Calculations on wurtzite gallium phosphide with AMSET without the carriers' screening of phonons (r2SCAN's bands fitted to HSE06's, with spin-orbit coupling) yield a fraction of hole scattering due to polar phonons in the pure crystal at 600 K of 93 %, a p-type power factor anisotropy at 600 K (AMSET, best-axis peak over worst-axis value at the same doping) of 1.0, a (S²σ)_max for hole doping along the highest-PF axis (AMSET, T = 600 K) of 30.1 μW/(cm K²), an AMSET electrical conductivity at 600 K for a hole concentration of 10¹⁹ cm⁻³ of 73 S/cm and a μ_h (p = 10¹⁹ cm⁻³, 600 K, AMSET) of 45 cm² V⁻¹ s⁻¹.
Calculations on Zn2TeSe (R3m) with strained cells' levels (r2SCAN, without spin-orbit coupling) yield a hole deformation potential of 3.1 eV.
With r2SCAN+rVV10, we obtain for LuAl3C3 (Pbca) a shear elastic modulus of 153 GPa and a tensile modulus of 356 GPa.
Calculations on a (0001)-oriented CoRu3 surface (P6_3/mmc) (spin-restricted) with DFT (LDA) yield a work function Φ of 5.4 eV.